Computed values

formula  case  theory  remark  Et − Ev (+2/+1), 4H-SiC [eV]  Et − Ev (+2/0), 4H-SiC [eV]
La on Si's site near the interface of nitrided SiO2 on the polar faces of 4H-SiC  depth 2.9 Å into 4H-SiC measured from interface 1, the (0001) Si face of 4H-SiC facing nitrided SiO2  r2SCAN meta-GGA  one site in one model; one charge is only metastable  -0.23  -0.05